We ran PBEsol on Al2CS(11-20) in R3m, no. 160 (6.9 Å film) and found that its conduction band minimum below the vacuum level is 3.82 eV. We ran LDA on a sheet of MoWS4 in Cm (2 layers) (remark: doubtful) and found that its conduction band minimum below the vacuum level is 4.37 eV. When the (100) surface of TiSnO4 in Cmmm (10.0 Å film) is calculated with PBEsol, the conduction band minimum below the vacuum level is 6.73 eV. We ran PBE on AlGaYN3(100) in P21, no. 4 (10.2 Å film) and found that its conduction band minimum below the vacuum level is 1.90 eV.